[HSE06 ΔSCF] nitrided SiO2 film on the polar 4H-SiC surfaces, O atom (bonded to 2 Si at 1.58 to 1.71 Å with an angle of 131°; 2.6 Å from the defect's centre; 0.9 Å into the amorphous SiO2 from the interface at the Si face (0001) of 4H-SiC) at an O vacancy (charge +2; 0.9 Å into the amorphous SiO2 from the interface at the Si face (0001) of 4H-SiC) in a stack (remark: atoms' shifts narrowly missed their lab check; one small model of the interface): E_B − ⟨E_B⟩ for O 1s (average taken inside the amorphous SiO2 without the defect) = 1.54 eV
[LAK with a full core hole on r2SCAN geometries] amorphous InGaZnO_x (In/Ga/Zn molar ratio 5/1/6), O atom (neighbours In at 2.06 Å (which has 6 O), In at 2.07 Å (5 O), Zn at 2.25 Å (5 O), In at 2.27 Å (6 O)), non-defective cell, melt-quench realization 1, spectrum broadened by 1 eV, photon energies calibrated using the experimental ZnO peak (remark: not checked against measurements; a learned potential made the glass): absolute height of the 1st of 3 peaks in the oxygen K-edge absorption spectrum = 0.99 Mb, σ_peak (O K-edge, 2nd of 3 peaks) = 0.91 Mb, O K-edge XANES intensity at the top of peak 3 of 3 (as a cross section) = 0.91 Mb
[PBEsol on r2SCAN geometries] rearranged form of amorphous SiO2 with F, one impact of a neutral 5 eV F atom, incident along the normal, aimed at a point 0.1 Å from the highest Si atom, on a line that passes 0.89 Å from F 0.8 Å above the top and 0.10 Å from Si 0.4 Å below the top, slab at 0 K (remark: not checked against measurements; one trajectory, not a mean; a learned potential made the glass): lasting energy change (of the relaxed slab holding the F and whatever left it, at rest, over the untouched slab and the free projectile) = -1.33 eV
[r2SCAN meta-GGA] Σ31 (7-32)[11-2] symmetric tilt grain boundary in bcc Mo (remark: not checked against measurements): W_sep (work of separation) = 4.54 J m-2